DFT results

Al4GaSb5 (I-4m2) by PET-MAD-S 1.6 (machine-learned potential) → c44 35.05 GPa, Voigt-Reuss-Hill Poisson ratio ν_VRH 0.276, empirical-model Hv 4.010 GPa, longitudinal wave speed c_L in a polycrystal 4.401 km/s, polycrystalline transverse sound velocity 2.446 km/s, Debye temperature from elastic constants 262.7 K
Li2MgCoF6 (R3) by CAM-B3LYP → c44 40.55 GPa, highest spin moment of any atom 2.726 Bohr magnetons, Voigt-Reuss-Hill Poisson ratio ν_VRH 0.282, longitudinal wave speed c_L in a polycrystal 6.312 km/s, polycrystalline transverse sound velocity 3.479 km/s, Debye temperature from elastic constants 534.3 K
LiNaTe (P4/nmm) by PET-OMAD-S (machine-learned potential) → c44 14.79 GPa, Voigt-Reuss-Hill Poisson ratio ν_VRH 0.245, longitudinal wave speed c_L in a polycrystal 3.472 km/s, polycrystalline transverse sound velocity 2.017 km/s, Debye temperature from elastic constants 229.6 K
Sn2SiGeO8 (I-4m2) by SevenNet-0 (machine-learned potential) → c44 67.22 GPa, Voigt-Reuss-Hill Poisson ratio ν_VRH 0.315, longitudinal wave speed c_L in a polycrystal 7.159 km/s, polycrystalline transverse sound velocity 3.723 km/s, Debye temperature from elastic constants 549.4 K
CuRuSr2O6 (I4/m) by MACE-MPA-0 (machine-learned potential) → c44 40.42 GPa, Voigt-Reuss-Hill Poisson ratio ν_VRH 0.356, longitudinal wave speed c_L in a polycrystal 5.391 km/s, polycrystalline transverse sound velocity 2.548 km/s, Debye temperature from elastic constants 367.8 K
Au3Mg2Ca (P4/mmm) by PET-OMat-S (machine-learned potential) → c44 32.95 GPa, Voigt-Reuss-Hill Poisson ratio ν_VRH 0.332, longitudinal wave speed c_L in a polycrystal 3.223 km/s, polycrystalline transverse sound velocity 1.617 km/s, Debye temperature from elastic constants 199.1 K
BaRhIrSn2 (I-4m2) by PET-OMat-S (machine-learned potential) → c44 33.83 GPa, Voigt-Reuss-Hill Poisson ratio ν_VRH 0.290, longitudinal wave speed c_L in a polycrystal 3.260 km/s, polycrystalline transverse sound velocity 1.773 km/s, Debye temperature from elastic constants 202.1 K
Cu3NiSr2Si2 (P3m1) by MACE-MPA-0 (machine-learned potential) → c44 17.03 GPa, Voigt-Reuss-Hill Poisson ratio ν_VRH 0.266, longitudinal wave speed c_L in a polycrystal 4.635 km/s, polycrystalline transverse sound velocity 2.618 km/s, Debye temperature from elastic constants 320.8 K
Zn2SrF6 (P-31m) by PET-MAD-S 1.6 (machine-learned potential) → c44 38.61 GPa, Voigt-Reuss-Hill Poisson ratio ν_VRH 0.338, longitudinal wave speed c_L in a polycrystal 5.047 km/s, polycrystalline transverse sound velocity 2.499 km/s, Debye temperature from elastic constants 345.0 K
Ga3PdMg2 (P63/mmc) by PET-OMat-S (machine-learned potential) → c44 19.67 GPa, Voigt-Reuss-Hill Poisson ratio ν_VRH 0.389, longitudinal wave speed c_L in a polycrystal 4.005 km/s, polycrystalline transverse sound velocity 1.706 km/s, Debye temperature from elastic constants 221.1 K
AgCs3O (P63/mmc) by PBEsol → c44 1.65 GPa, ω_max(Γ) of the simulation cell 314.8 cm⁻¹, Voigt-Reuss-Hill Poisson ratio ν_VRH 0.285, longitudinal wave speed c_L in a polycrystal 1.715 km/s, polycrystalline transverse sound velocity 0.941 km/s, Debye temperature from elastic constants 92.42 K
Pt3Ba (R-3m) by PET-OMat-S (machine-learned potential) → c44 2.09 GPa, Voigt-Reuss-Hill Poisson ratio ν_VRH 0.348